DFT results

RPBE predicts that HfTi₂N₃ (space group P3̄m1) has a DOS near E_F (about ±0.4 eV) of 0.374 states/eV per atom.

r²SCAN+rVV10 gives a two-dimensional structure of CdI2-type iron(II) bromide (number of layers: 1) a work function of 5.25 eV.

PBEsol predicts that SnGe₃ (space group Fmm2) has a heat of formation of 0.12 eV/atom.

PET-MAD-S 1.6 (machine-learned potential) predicts that Pb₆S₃SeTe₂ (space group C2/m) has a heat of formation of -0.62 eV/atom.